Within r2SCAN+D3(BJ), an ultrathin sheet of SnZrTe4 is found to have a density of states N(E) averaged over approximately E_F ± 0.2 eV of 0.250 states/eV per atom. TiCo (P-6m2) was studied in DFT (LDA), where its density of states N(E) averaged over approximately E_F ± 0.2 eV equals 1.320 states/eV per atom and its average v_F equals 2.263 10⁵ m/s.